DFT results

At the MACE-MPA-0 (machine-learned potential) level, the (11-20) surface of In2AlPAs2 (P3m1) (6.3 Å film) shows an E_surf of 0.53 J/m². According to GGA-PBEsol, the (100) surface of orthorhombic Nb2CN (Imm2, No. 44) (7.5 Å thick film) (remark: doubtful: it includes the strain energy of another functional's geometry) has an E_surf of 3.10 J/m².